β-Si3N4(0001) with 6.0 NH2 and 6.0 NH per nm², band of the symmetric N-H stretch of weakly hydrogen-bonded NH2 bonded to Hf and Si (one mode per cell) at the reacting site after the step N-Hf(NH2)(NEtMe)2* + NH3 → N-Hf(NH2)2(NEtMe)* + HNEtMe (earlier: Hf(NEtMe)4 binds at N-H and loses NEtMe as HNEtMe, then NH3 replaces the grafted group's NEtMe with NH2, releasing HNEtMe), 1.5 nm² cell | r2SCAN+rVV10 (remark: such values missed their lab check in r2SCAN+rVV10; the product may have lower forms; rough for a hydrogen-bonded group) | 0→1 transition wavenumber (Morse oscillator estimate): 3296 cm-1
α-cristobalite SiO2(101) with 4.9 single silanols per nm², band of the O-H stretch of weakly hydrogen-bonded OH bonded to Si (4 modes per cell) at the reacting site before the step O-MoOCl3* + NH3 → O-MoOCl2(NH2)* + HCl (earlier: MoOCl4 binds at O-H and loses Cl as HCl), 1.6 nm² cell | r2SCAN+rVV10 (remark: such values missed their lab check in r2SCAN+rVV10; rough for a hydrogen-bonded group) | 0→1 transition wavenumber (Morse oscillator estimate): 3555 cm-1
hydroxylated α-Al2O3(0001), with 15.3 bridging OH per nm², band of the O-H stretch of hydrogen-bonded OH bonded to two Al (one mode per cell) at the reacting site after the step O-H* + RuCp2 → O-Ru(C5H5)* + CpH, 1.4 nm² cell | r2SCAN+rVV10 (remark: such values missed their lab check in r2SCAN+rVV10; the product may have lower forms; rough for a hydrogen-bonded group) | 0→1 transition wavenumber (Morse oscillator estimate): 3544 cm-1